Computed values

Q: What does r²SCAN give for ScAg8Zn2 (space group C2/m)?
A: The volume is 17 Å³/atom.

Q: What does r²SCAN give for SrCu2SiSe4 (space group I222)?
A: The field gradient Vzz (Sr) is 1.94 ×10²¹ V/m², the field gradient's asymmetry (Sr) is 0.78, the quadrupole coupling size (Sr) is 14.3 MHz, the highest NQR line (Sr) is 2.26 MHz, the field gradient Vzz (Cu) is -7.57 ×10²¹ V/m² and the field gradient's asymmetry (Cu) is 0.21.